Simulation summary

According to ωB97M-V//PBE0-D3(BJ), the gas-phase reaction Cu(iPr-amd) + H2O → Cu(OH) + HiPr-amd (iPr-amd: N,N'-diisopropylacetamidinato) (remark: not checked against measurements; unsure, as CCSD(T) disagrees) has a ΔGr at 700 K and 1 bar of 24 kJ mol⁻¹.